Computed values

Crystal, Symmetry, System, Functional, Remark, E_vac − E_VBM [eV]
trigonal lithium hexafluorozirconate (10-11) surface, -, 12.6-Å-thick slab, DFT (LDA), -, 9.94
RbBa2TaO5 (100) surface, No. 71, 8.1-Å-thick slab, DFT-PBEsol, -, 3.53
BiSbTe3, -, two-dimensional crystal, r2SCAN+D3(BJ), doubtful, 5.31
AgSbS2, P4mm, "(100) surface, 11.0 Å film", MS2, -, 4.86
Mg2ZrO4, C2/m, "(010) surface, 6.6 Å film", HISS+SOC, -, 6.77
BaScAuSe3 (010) surface, No. 11, 4.1-Å-thick slab, DFT-HSE06, -, 5.84
boron monoselenide, -, two-dimensional crystal, DFT-PBEsol, -, 5.61
cesium strontium bromide (10-11) surface, No. 148, 13.4-Å-thick slab, sX-LDA, -, 6.75
lapieite (CuNiSbS3), -, "(010) surface plane, 7.4-Å-thick slab", DFT-HSE06, -, 5.71
In2AlAs3 (100) surface, No. 5, 18.9-Å-thick slab, HSE12, -, 5.58
barium fluorosilicate (110) surface, No. 225, 9.0-Å-thick slab, DFT-PBEsol, -, 7.23
SnGe5, P21/m, "(010) surface, 4.1 Å film, hydrogen-capped", vdW-DF-cx, -, 4.86
Ga3Al2As2Sb3, I-4m2, "(100) surface, 6.3 Å film", DFT-HSE06, "doubtful: the cells may differ in a second way, such as a distortion that only some of them made, so their differences needn't come from the stated change", 5.11
BaBi2O6 (11-20) surface, No. 162, 8.4-Å-thick slab, DFT-HSE06, -, 8.06
Sc2Bi2Sb2Te9, -, "neutral tellurium vacancy (V(Te)) (site 3 of 9) in a sheet, simulation box of 30 atoms", DFT-r2SCAN, doubtful, 4.76
Ga5N2As2Sb (11-20) surface, No. 160, 3.7-Å-thick slab, DFT-HSE06, -, 5.71